DFT results

According to DFT (r2SCAN), Ta$_{2}$Nb$_{3}$CN$_{4}$ (space group I4/mmm) (remark: doubtful: it includes the strain energy of another functional's geometry) has a formation energy per atom of -1.00 eV/atom.
At the MACE-MPA-0 (machine-learned potential) level, Sc$_{5}$N$_{4}$P (space group R$\bar{3}$m) (+3% biaxial strain in the (11-20) plane) shows a strain energy E$_{s}$ of 23.03 meV atom⁻¹ and an average in-plane normal stress (+ tensile, − compressive) of 9.138 GPa.
According to DFT (r2SCAN), Sc$_{2}$YGa$_{2}$N$_{5}$ (space group R3m) has a V/N of 11.3 Å³/atom.
According to DFT (PBE), a free-standing 2D crystal of ordered Mg$_{0.5}$Cd$_{0.5}$Cl$_{2}$ has a calculated lowest direct band-gap energy E$_{dir}$ of 4.161 eV.